Calculated properties

## ordered Hf0.8Zr0.2Co(110) surface in P4/mmm, tetragonal, 8.8 Å thick layer
r2SCAN+rVV10 results
mean density of states in a window of roughly ±0.2 eV centred on E_F: 0.630 states/eV per atom
spin polarization near the Fermi level: 4.92 %
largest single-site spin moment (m_max): 1.405 μB